Computed values

Task: estimate the N12 result for tetragonal MgCu$_{2}$SiS$_{4}$ (space group #121).
Answer: bulk modulus 81 GPa

Q: What does PET-OMat-S (machine-learned potential) give for tetragonal NiAu$_{8}$ (space group #139)?
A: The bulk modulus is 139 GPa.

Task: estimate the GGA-PBEsol result for monoclinic AuAg$_{2}$Sn$_{4}$ (space group #12).
Answer: bulk modulus 76 GPa

Q: What does r2SCAN meta-GGA give for rhombohedral Rb$_{2}$CaSe$_{2}$O$_{8}$ (space group #166) (constrained to the Rb$_{2}$PbSe$_{2}$O$_{8}$ lattice)?
A: The bulk modulus is 34 GPa.

Q: What does GGA-PBEsol give for tetragonal CsAuO (space group #139)?
A: The bulk modulus is 26 GPa.

Q: What does MACE-MPA-0 (machine-learned potential) give for orthorhombic V$_{2}$Cu (space group #69)?
A: The bulk modulus is 148 GPa.

Q: What does GGA-PBEsol give for orthorhombic Pb$_{2}$MgSbBi (space group #36) (constrained to the Ca$_{2}$MgSbBi lattice)?
A: The bulk modulus is 39 GPa.

Q: What does PET-OMAD-S+D3(BJ) (machine-learned potential) give for monoclinic In$_{5}$GaSe$_{6}$ (space group #8)?
A: The bulk modulus is 36 GPa.

Q: What does GGA-PBEsol give for hexagonal zinc cyanamide (space group #194)?
A: The bulk modulus is 124 GPa.

Q: What does PET-OMAD-S (machine-learned potential) give for tetragonal Ag$_{2}$InGaTe$_{4}$ (space group #121)?
A: The bulk modulus is 45 GPa.

Task: estimate the r2SCAN meta-GGA result for BaLa5Te8 (space group I-4).
Answer: bulk modulus 48 GPa

Q: What does HSE06 hybrid DFT give for cubic LiScRhPt (space group #216)?
A: The bulk modulus is 131 GPa.

Q: What does rVV10 give for orthorhombic C$_{5}$H$_{3}$I$_{2}$N (space group #42)?
A: The bulk modulus is 14 GPa.

Q: What does r2SCAN meta-GGA give for cubic BaCuZn$_{3}$ (space group #221) (constrained to the BaPtZn$_{3}$ lattice)?
A: The bulk modulus is 37 GPa.

Task: estimate the PET-MAD-S 1.6 (machine-learned potential) result for Sr4N2FI (space group R-3m).
Answer: bulk modulus 48 GPa

Q: What does GGA-PBEsol give for cubic Sc$_{3}$BiO (space group #221) (remark: doubtful: the cell is unstable against strain in DFT)?
A: The bulk modulus is 101 GPa.